KAuCdS2 (P2/c), on the lattice of KAuCdSe2 / r²SCAN / bulk modulus B0: 14 GPa
iron aluminum oxide Fe6Al2O (Fm-3m) / PET-OMat-S (machine-learned potential) (remark: doubtful: the cell is unstable against strain in DFT) / bulk modulus B0: 66 GPa